| Crystal | Symmetry | Case | Theory | Remark | Result |
|---|---|---|---|---|---|
| orthorhombic ordered Ta0.5Nb0.5Sb (100) surface | Imm2, No. 44 | 3.7 Å film | PBE | - | vacuum work function 4.80 eV |
| rhombohedral aluminum carbide | - | P at the C position (5-fold site), under +1.5% of biaxial strain in the (0001) plane, 1 in 12 | LDA | doubtful: it includes the strain energy of another functional's geometry | substitution energy E_sub 1.29 eV |
| rhombohedral Sn4As3 | R-3m, No. 166 | Si at the As position (site 1 of 2), 1 in 12 | r2SCAN | - | substitution energy E_sub 0.93 eV |
| trigonal SnSi2Ge3 (11-20) surface | P3m1, No. 156 | 6.1 Å film, hydrogen-capped | PBE | - | EA 3.04 eV |
| rhombohedral ordered Sn0.5Ge0.5Se0.5Te0.5 (11-20) surface | R3m, No. 160 | 8.3 Å film | HSE06 | - | computed bandgap 0.99 eV |
| cubic Ba2PbHfO6 | Fm-3m, No. 225 | - | PBEsol | - | E_f -2.67 eV/atom |
| C15 Au2Bi | - | Cd at the Au position, 6.25% Cd | AM05 | - | average DOS within approximately ±0.4 eV of the Fermi level 0.259 states/eV per atom |
| monoclinic ordered W0.625Mo0.375 | C2/m, No. 12 | Re at the Mo position (next to 4 Mo and 4 W), 16.7% Re | r2SCAN | - | average DOS within approximately ±0.4 eV of the Fermi level 0.497 states/eV per atom |
| Mg6SbPAs2 | Fmm2 | - | PBEsol | - | bulk modulus 46 GPa |
| orthorhombic PbSn2O3 | Pmmn, No. 59 | two-dimensional structure, 2 layers | HSE06@PBE | - | VBM depth below vacuum 4.98 eV |
| tetragonal LaC2 | I4/mmm | N substituting for C, 1 in 16 | PBEsol | - | substitution energy E_sub -1.75 eV |
| monoclinic Al5InP3As3 | Cm, No. 8 | - | PET-OMat-S (machine-learned potential) | - | polycrystalline longitudinal sound velocity 6.032 km s⁻¹; polycrystalline transverse sound velocity 3.421 km s⁻¹; Debye temperature ΘD from the average sound velocity 398.0 K |